Simulation summary

Si dangling bond (backed by three O) with added F near the interface of SiO2 on Si(110), depth in a-SiO₂ = 4.3 Å, relative to interface 2; DFT-HSE06 (remark: one site in one model; the site was built around H, so may be tight; a lower structure may be missing; not checked against measurements); binding energy (positive if bound) relative to interstitial F 5.9 Å into the amorphous SiO2 (Fermi level at the VBM of Si) 3.76 eV; binding energy (positive if bound) relative to interstitial F 5.9 Å into the amorphous SiO2 (Fermi level at mid-gap of Si) 3.76 eV; binding energy (positive if bound) relative to interstitial F 5.9 Å into the amorphous SiO2 (Fermi level at the CBM of Si) 3.48 eV